{"formula": "low-density amorphous InGaZnO₄ (5.24 g/cm³) containing one interstitial H₂ molecule", "case": "mean over sites beside voids", "xc": "DD-PBE0", "remark": "a learned potential made the glass; not checked against measurements", "lowest elementary-step barrier from H₂ to a metal-bound hydrogen atom and a hydroxyl group in the 0 charge state [eV]": 0.55, "lowest barrier for an elementary H₂ migration step at charge 0 [eV]": 0.90}
{"formula": "V_OH defect (one H inside an O vacancy) in a-In-Ga-Zn-O with In:Ga:Zn = 2:3:1", "case": "mean over 5 sites with 1 In + 2 Ga around the site", "xc": "HSE06", "remark": "a learned potential made the glass; not checked against measurements; in r2SCAN it would probably ionise first at some sites", "lowest barrier for a single H hop between metal atoms, charge state +1 [eV]": 1.39}
{"formula": "V_O filled by one H in amorphous In-Zn-O, In:Zn = 2:1", "case": "mean over 6 sites with 3 In + 1 Zn around the site", "xc": "HSE06", "remark": "a learned potential made the glass; not checked against measurements; in r2SCAN it would probably ionise first at some sites", "smallest single-jump barrier for metal-bonded H to form a hydroxyl group, charge state +1 [eV]": 1.50, "lowest barrier for a single H hop between metal atoms, charge state +1 [eV]": 1.30}